DFT results

a single Sb adatom on Ta(110) | RPBE (remark: the same calculation in r2SCAN+rVV10 missed its lab check on barriers) | Ea for hopping along the fast-diffusion direction 0.435 eV
single Co adatom on Ga-substituted Mo(110) (Ga in 1/4 of the top layer) | PBEsol (remark: not checked against measurements; the added element's arrangement is assumed) | Ea for hopping along the fast-diffusion direction 0.812 eV | exchange-mechanism migration barrier of the adatom at the surface 0.650 eV
single Al adatom on Si(100)-(2×1), with one OH and one H on each dimer, and every OH on the same side of the row | rev-vdW-DF2 (remark: the same calculation in r2SCAN+rVV10 missed its lab check on barriers; the adatom is only metastable, as it can react with the surface) | Ea for hopping along the fast-diffusion direction 0.560 eV | activation energy for surface diffusion by hopping, second-lowest-barrier direction 0.799 eV
palladium adatom on ruthenium (10-10) | r²SCAN+rVV10 (remark: this method missed its lab check on barriers; the slab's magnetism may be an artefact) | Ea for hopping along the fast-diffusion direction 0.339 eV | activation energy for surface diffusion by hopping, second-lowest-barrier direction 1.196 eV
a single In adatom on W(211) | r²SCAN+rVV10 (remark: this method missed its lab check on barriers; the slab's magnetism may be an artefact) | Ea for hopping along the fast-diffusion direction 0.269 eV | activation energy for surface diffusion by hopping, second-lowest-barrier direction 1.260 eV
isolated Zn adatom on single-layer hexagonal BN | r²SCAN+rVV10 (remark: this method missed its lab check on barriers; a barrier under about 0.01 eV isn't resolved) | Ea for hopping along the fast-diffusion direction 0.004 eV
lone Ni adatom on biaxially stretched graphene (3% tensile strain) | r²SCAN+rVV10 (remark: this method missed its lab check on barriers) | Ea for hopping along the fast-diffusion direction 0.334 eV